crystal, symmetry, system, theory, electron band mass [mₑ]
Cs3SO4H, P-43m, -1% uniaxial strain along [111], TASK, 0.62